Calculated properties

Calculations on F_i in a-InGaZnO4 (quench rate 3 K/ps) (fluoride site at q = -1, bond lengths F–Ga 1.93 Å, F–Zn 2.12 and 2.23 Å, Fermi level at the CBM, relative to ½F2) with HISS (remark: a learned potential made the glass; not checked against measurements; one site in one model) yield a formation energy at charge -1 of -3.37 eV.
Calculations on the H-O pair (H_i–O_i) in quartz (SiO2) (P3_221) (charge state 0, C1 symmetry) with DFT (r2SCAN) yield a H···O distance from the defect H atom to the nearest acceptor it points toward of 1.902 Å, a length of the defect's O-H bond of 0.977 Å and a net μ_spin of 1 μ_B.
With PBEsol on HSE06 geometries, we obtain for interstitial Zr in diamond cubic Si (Fd-3m) (charge +1, spin 3/2, about Td symmetry, nucleus: Si with 4 Si at 2.32 to 2.47 Å and 1 Zr at 2.53 Å, 2.53 Å from the atom with the most spin, mean of 4 alike) (remark: the isotropic part lacks core polarization) an isotropic hyperfine interaction with the ²⁹Si nucleus of -11.4 MHz and an axial spin-dipolar term b of the ²⁹Si A-tensor (A∥ = a_iso + 2b) of -0.16 MHz.
Calculations on a Si dangling bond (backed by three C) (charge -1; 0.4 Å into the 4H-SiC from the interface at the Si face (0001) of 4H-SiC; nearest its centre are Si at 0.0 Å, C at 2.0 Å and C at 2.0 Å) in a stack of model 3 of the polar SiO2/4H-SiC interfaces with PBEsol on HSE06 geometries (remark: atoms' shifts narrowly missed their lab check; one small model of the interface) yield a mean defect-induced chemical shift of the silicon 2p binding energy (initial state, 4 atoms at 3.3 Å from the defect centre) of -0.56 eV, a defect-induced initial-state O 1s core-level shift for one atom 3.3 Å from the defect center of -0.50 eV and a mean defect-induced chemical shift of the oxygen 1s binding energy (initial state, 2 atoms at 3.5 Å from the defect centre) of -0.46 eV.
With HSE06+rVV10 on r²SCAN+rVV10 geometries, we obtain for Fe/1H-MoTe2 monolayer with one upper-face Te monovacancy (one Fe atom, no substrate) (remark: the same calculation in r2SCAN+rVV10 missed its lab check) an E_ads at the most favorable site, referenced to the isolated atom, positive for binding of 3.91 eV, a saddle-point energy for permeation relative to the free atom of -1.06 eV, a ΔE at the most stable site, relative to an adatom on the defect-free sheet of -2.78 eV and an E_TS for penetration vs. adatom on the pristine sheet of 0.06 eV.
Calculations on gaseous WSF⁻ (triplet, anion of: fluorosulfidotungsten) with ωB97X-D3(BJ) (remark: a ground state's spin is unsure) yield a W–S interatomic distance of 2.152 Å, a W–F interatomic distance of 1.934 Å and a fluorine–tungsten–sulfur angle of 180 degrees.
With transition-state theory on rev-vdW-DF2//r²SCAN+rVV10, we obtain for the reaction O-H* + HfI4 → O-HfI3* + HI at a full inhibitor layer of aniline (bound by aniline + OH* → C6H6N* + H2O; 4.2 per nm²) on amorphous HfO2 with 6.7 OH per nm² (1.19 nm² cell, gas at 10 Pa) (remark: not checked against measurements; a higher saddle may lie on the way; one patch of a glass that a learned potential made; other bonds change too; with estimated vibrations) a common logarithm of the net per-site reaction rate in s⁻¹ at 150 °C, competition from other reactions ignored of -29.5, a common logarithm of the net per-site reaction rate in s⁻¹ at 250 °C, competition from other reactions ignored of -24.3 and a common logarithm of the net per-site reaction rate in s⁻¹ at 350 °C, competition from other reactions ignored of -20.7.
Calculations on an O atom (bonded to 1 In and 2 Ga at 1.88 to 2.17 Å) in amorphous InGaZnO_x (In/Ga/Zn molar ratio 2/3/1) (pristine, quenched model 2) with DFT (r2SCAN) (remark: such values missed their lab check; a learned potential made the glass) yield an oxygen-17 quadrupolar coupling C_Q of 4.84 MHz and an asymmetry parameter of the nuclear quadrupole interaction of 0.39.
Calculations on perovskite CaTiO3 with 1 Y_Ti and 1 Ta_Ti substitutions in 8 formula units (most stable configuration found, fully relaxed, P1 symmetry, pseudocubic a ≤ b ≤ c) with DFT (PBEsol) (remark: not checked against measurements; the cell is polar, so this may be a frozen ferroelectric's response; includes local shifts around the defects) yield an ionic polarisation using formal charges of 6.3 μC cm⁻².
With B2GP-PLYP-D3(BJ)//ωB97X-D3(BJ), we obtain for gaseous LaH(vinyl)2 (name: hydridodivinyllanthanum) (remark: not checked against measurements) a vertical IP of 8.26 eV, an adiabatic ionization energy (rearranged cation) of 4.94 eV, an electron affinity at the fixed neutral geometry of 0.43 eV, an adiabatic electron affinity (AEA) of 0.55 eV and a first VDE of the corresponding monoanion of 0.63 eV.
Calculations on an O atom (bonded to 4 In; 3.57 Å from the defect) at an O vacancy holding two H (charge +2; as one H on metal and a hydroxyl; the missing O was bonded to 4 In; nearest metals In at 2.0 Å, In at 2.3 Å, In at 2.4 Å, In at 3.0 Å and In at 3.7 Å) in amorphous In2O3 with DFT (r2SCAN) (remark: such values missed their lab check; a learned potential made the glass) yield an oxygen-17 quadrupolar coupling C_Q of 2.62 MHz and an asymmetry parameter of the nuclear quadrupole interaction of 0.80.
Calculations on a free-standing (-111) film of 6 cation layers cut from monoclinic (P21/c) HfO2 (bare, doped with 1 Al for Hf and 1 interstitial H per 44 Å² cell, dopants in the second cation layer) with one-shot HSE06 on r²SCAN+rVV10 orbitals and geometries (remark: not checked against measurements; the k-mesh can miss a band edge) yield an ionization energy of the surface near the dopants of 7.64 eV, an energy from the valence band maximum to the vacuum level at the far face of 7.48 eV, an electron affinity of the surface near the dopants of 2.34 eV, an electron affinity (E_vac − E_C), far face of 2.17 eV and a calculated E_g (counting any surface states) of 5.30 eV.
Calculations on molecular O2 trapped interstitially in an amorphous In/Ga/Zn oxide, In:Ga:Zn = 1:1:2 (charge state 0, triplet O2, neither O atom bonded to a metal) with DFT (r2SCAN) (remark: a learned potential made the glass) yield a distance between the two bonded oxygen atoms of 1.209 Å, a highest defect-mode frequency in the harmonic, fixed-host approximation of 1536 cm-1 and an average Bader charge of those O atoms of -0.07 e.
Calculations on isolated Zr atom on defective free-standing ML 1T-PtSe2 (one V_Se, upper Se sublayer) with r²SCAN+rVV10 (remark: not checked against measurements; may not be converged; assumes that the spin changes freely; leaving the opening costs more) yield an E_b(top→bottom) through the sheet, referenced to the landing site of 3.64 eV and a crossing barrier from the lower face to the upper face, with the landed adatom as initial state of 0.18 eV.
With DFT (PBEsol), we obtain for Ni on Rh's site next to a vacancy of Rh in Rh (Fm-3m) (in the lowest form on its migration path) (remark: this method missed its lab check) a lowest principal elastic dipole moment (positive sign: defect expands the lattice) of -14.0 eV, an intermediate eigenvalue of the elastic dipole tensor (positive for lattice expansion) of -13.9 eV and a maximum eigenvalue of the elastic dipole tensor P_ij (positive = expansive) of -12.1 eV.
With HSE06 ΔSCF on r²SCAN geometries, we obtain for a metal with a share of the trapped electrons at an O vacancy holding one H (charge -1; with two electrons trapped on metals) in amorphous In-Ga-Zn oxide (In:Ga:Zn = 1:3:6) (remark: not checked against measurements; a learned potential made the glass; some sites may ionize in a larger cell; some sites aren't minima in HSE06; some sites include a lasting rearrangement of the glass; most sites are probably less stable than at charge +1) a site-to-site variation (1σ) in the Ga 2p core-level shift across the 7 sites where the atom in question is Ga of 0.22 eV.